## CsVSSe2 (010) surface (P-1), film thickness 13.1 Å
r²SCAN results
E_vac − E_VBM: 3.4 eV

## SrPb2Te3 (P-3m1), (11-20) surface, 11.5 Å film
GGA-PBEsol results
E_vac − E_VBM: 4.4 eV